| Crystal | Symmetry | System | Functional | Ground-state Bader charge of O [e] | Change in O Bader charge relative to the perfect crystal [e] |
|---|---|---|---|---|---|
| monoclinic HfO2 | P21/c | Zr on Hf's site next to interstitial Cu, charge -1, atom: O with 1 Cu at 2.02 Å, 2 Hf at 2.08 to 2.15 Å, 1 Zr at 2.17 Å and 1 O at 2.55 Å, 2.0 Å from the defect | r2SCAN | -1.27 | 0.03 |